Simulation summary

## In₂Pd₆B [Fm3̄m]
DFT (r2SCAN) results
d_NN(Pd–B): 2.08 Å
d_NN(Pd–In): 2.89 Å